- Sr$_{5}$NbN$_{5}$ (space group Pbcm): r²SCAN electron m* (∥ b) 0.37 m_e, c-axis electron effective mass 0.45 m_e, electron effective mass along the a axis 0.48 m_e
- Ca2Ag3AsO6 (space group C2/m): r2SCAN shifted to the HSE06 gap n(589 nm, E ⊥ ab) 2.18, refractive index n$_{a}$ at 589 nm 2.25, n$_{b}$(589 nm) 2.25
- Na2Si2S5 (space group Cmcm): HSE theoretical band gap 4.56 eV
- La2Pd4ZnAs3 (space group P-4m2): r²SCAN shear modulus μ 34.3 GPa, Young's modulus (Y) 93.5 GPa, transverse contraction ratio 0.36, density 8.51 g/cm^3, bulk modulus B 113 GPa, universal anisotropy 0.54
- Y7S8 (space group Fm-3m): r²SCAN shear modulus μ 53.6 GPa, Young's modulus (Y) 133 GPa, transverse contraction ratio 0.24, density 4.35 g/cm^3, bulk modulus B 84.9 GPa, universal anisotropy 1.0
- Ba$_{2}$Cu$_{7}$Al$_{12}$ (space group P-6): r²SCAN mean Ba Bader volume 23.9 Å3, mean Cu Bader volume 23.7 Å3, mean Al Bader volume 12.2 Å3
- Ni$_{3}$Ge$_{2}$ (space group R-3m): r²SCAN electric field gradient (EFG) V$_{zz}$ at nickel nuclei -3.80 ×10²¹ V/m², EFG asymmetry (Ni) 0.21, size of the Ni NMR quadrupolar coupling C$_{Q}$ 14.9 MHz, Ni NQR frequency ν$_{NQR}$ (highest line) 7.50 MHz
- MgO (space group P3m1): r²SCAN hull distance 129 meV per atom, energy of cohesion 5.12 eV atom⁻¹, density 2.82 g/cm^3 [experiment: MgO (Fm-3m): cohesive energy = 1000 kJ/mol, or 5.182 eV per atom, density = 3.58 g/cm³ (Irtran 5)]